First-principles data

According to r2SCAN, SrIrP [P2$_{1}$3, cubic] has a maximum phonon frequency of 417 cm⁻¹, an average phonon wavenumber of 186 cm⁻¹, a Debye temperature from the mean lattice vibrational frequency of 358 K, a width of the widest forbidden frequency range between phonon bands of 108 cm⁻¹, a zero-point vibrational energy (ZPVE) of 34.7 meV atom⁻¹ and a specific heat at constant volume at 298 K of 0.221 kJ/(kg K).

According to r²SCAN+rVV10, K$_{2}$CaZrSe$_{4}$ [P2/m, monoclinic] has a maximum phonon frequency of 263 cm⁻¹, a frequency of the highest longitudinal optical (LO) mode at the Γ point of 263 cm⁻¹, an average phonon wavenumber of 138 cm⁻¹, a Debye temperature from the mean lattice vibrational frequency of 266 K, a width of the widest forbidden frequency range between phonon bands of 0 cm⁻¹ and a zero-point vibrational energy (ZPVE) of 25.7 meV atom⁻¹.